Computed values

formula; symmetry; case; method; remark; result
Cu6ZnGe; No. 25; interstitial H atom (H_i); r²SCAN; -; "binding energy (BE) of one additional H atom -0.66 eV; V(host + one H atom) − V(host) 3.3 Å3; change in total magnetic moment of the cell on adding one H atom 0.00 μB"
Gd4Te7; No. 3; interstitial H atom (H_i); r²SCAN; -; "binding energy (BE) of one additional H atom -0.88 eV; V(host + one H atom) − V(host) 1.6 Å3; change in total magnetic moment of the cell on adding one H atom 0.07 μB"
Ba2SrB18; P4/mmm; interstitial H; r²SCAN; -; "binding energy (BE) of one additional H atom -1.20 eV; V(host + one H atom) − V(host) 1.1 Å3; change in total magnetic moment of the cell on adding one H atom 0.00 μB"
ordered Mg0.2Hg0.8Te; No. 119; interstitial H atom (H_i); r²SCAN+rVV10; may include the filling of a band; binding energy (BE) of one additional H atom -1.38 eV
Co3Ni; No. 194; interstitial H atom (H_i); r²SCAN; -; "binding energy (BE) of one additional H atom -0.16 eV; V(host + one H atom) − V(host) 2.4 Å3; change in total magnetic moment of the cell on adding one H atom 0.27 μB; loss of net moment upon insertion of a single hydrogen atom -0.27 μB"
ZrPd3; Pm-3m; interstitial H; r²SCAN; -; "binding energy (BE) of one additional H atom -0.60 eV; V(host + one H atom) − V(host) 3.8 Å3; change in total magnetic moment of the cell on adding one H atom 0.00 μB"
Mg2Cu3Zn; No. 166; interstitial H atom (H_i); r²SCAN; -; "binding energy (BE) of one additional H atom -0.24 eV; V(host + one H atom) − V(host) 3.1 Å3; change in total magnetic moment of the cell on adding one H atom 0.00 μB"
Hf2TiN; No. 71; interstitial H atom (H_i); r²SCAN; -; "binding energy (BE) of one additional H atom 0.56 eV; V(host + one H atom) − V(host) 0.1 Å3; change in total magnetic moment of the cell on adding one H atom 0.00 μB"
Hf5Ge4; No. 62; interstitial H atom (H_i); r²SCAN; -; "binding energy (BE) of one additional H atom 0.14 eV; V(host + one H atom) − V(host) 0.5 Å3; change in total magnetic moment of the cell on adding one H atom 0.00 μB"
Mo3Cr22Ni50; No. 1; interstitial H atom (H_i); r²SCAN; -; "binding energy (BE) of one additional H atom 0.01 eV; V(host + one H atom) − V(host) 2.8 Å3; change in total magnetic moment of the cell on adding one H atom 0.11 μB"
beta1-NiZn; -; interstitial H atom (H_i); r²SCAN; -; "binding energy (BE) of one additional H atom -0.32 eV; V(host + one H atom) − V(host) 3.0 Å3; change in total magnetic moment of the cell on adding one H atom 0.00 μB"
Zr5Al3C; No. 193; interstitial H atom (H_i); r²SCAN; -; "binding energy (BE) of one additional H atom 0.62 eV; V(host + one H atom) − V(host) 1.0 Å3; change in total magnetic moment of the cell on adding one H atom 0.00 μB"
β-Nb2C; -; interstitial H atom (H_i); r²SCAN; -; "binding energy (BE) of one additional H atom 0.63 eV; V(host + one H atom) − V(host) 0.3 Å3; change in total magnetic moment of the cell on adding one H atom 0.00 μB"
Sc2InN; No. 194; interstitial H atom (H_i); r²SCAN; -; "binding energy (BE) of one additional H atom 0.27 eV; V(host + one H atom) − V(host) 2.3 Å3; change in total magnetic moment of the cell on adding one H atom 0.00 μB"
Sc2Zn3Ga3; No. 47; interstitial H atom (H_i); r²SCAN; -; "binding energy (BE) of one additional H atom -0.14 eV; V(host + one H atom) − V(host) 2.4 Å3; change in total magnetic moment of the cell on adding one H atom 0.00 μB"
hexagonal Pd2Si; -; interstitial H atom (H_i); r²SCAN; -; "binding energy (BE) of one additional H atom -0.72 eV; V(host + one H atom) − V(host) 4.4 Å3; change in total magnetic moment of the cell on adding one H atom 0.00 μB"
Sc2CuGa8; No. 123; interstitial H atom (H_i); r²SCAN; -; "binding energy (BE) of one additional H atom -0.72 eV; V(host + one H atom) − V(host) 6.1 Å3; change in total magnetic moment of the cell on adding one H atom 0.00 μB"
BaPd2As2; No. 139; interstitial H atom (H_i); r²SCAN; -; "binding energy (BE) of one additional H atom -0.27 eV; V(host + one H atom) − V(host) 2.3 Å3; change in total magnetic moment of the cell on adding one H atom 0.00 μB"
ordered Sn0.5Ge0.25Si0.25; No. 122; interstitial H atom (H_i); r²SCAN; may include the filling of a band; binding energy (BE) of one additional H atom -1.31 eV
Cu8Zn2Si; C2/m; interstitial H; r²SCAN; -; "binding energy (BE) of one additional H atom -0.63 eV; V(host + one H atom) − V(host) 4.1 Å3; change in total magnetic moment of the cell on adding one H atom 0.00 μB"
Zr8CO3; C2/m; interstitial H; r²SCAN; -; "binding energy (BE) of one additional H atom 1.15 eV; V(host + one H atom) − V(host) 1.2 Å3; change in total magnetic moment of the cell on adding one H atom 0.00 μB"
Pd2AgBi; No. 225; interstitial H atom (H_i); r²SCAN; -; "binding energy (BE) of one additional H atom -0.56 eV; V(host + one H atom) − V(host) 6.1 Å3; change in total magnetic moment of the cell on adding one H atom 0.00 μB"
CoPd2Pt2; No. 139; interstitial H atom (H_i); r²SCAN; -; "binding energy (BE) of one additional H atom 0.07 eV; V(host + one H atom) − V(host) 4.2 Å3; change in total magnetic moment of the cell on adding one H atom -0.69 μB"
Sc3Ni2In4; No. 174; interstitial H atom (H_i); BEEF-vdW; in a cell of 18 atoms; "binding energy (BE) of one additional H atom 0.48 eV; V(host + one H atom) − V(host) 1.6 Å3"